crystal, space group, case, functional, ΔE vs. the undeformed cell [meV atom⁻¹], ⟨σ_∥⟩ (tension positive) [GPa]
HfSiC2, P-4m2, "(001) biaxial strain, ε_∥ = +1.5%, ε_⊥ = 0", DFT-PBEsol, 6.648, 5.472
ordered Mg0.5Zn0.5O, R3m, biaxially strained by +0.75% in the (0001) plane, rigid-ion Morse (force field), 0.966, 1.724
GaBAs2, P-4m2, +1.2% biaxial strain in the (001) plane, MS2, 2.934, 2.181
SnGaSrH, P3m1, biaxially strained by +1.6% in the (0001) plane, DFT-PBE, 3.936, 1.747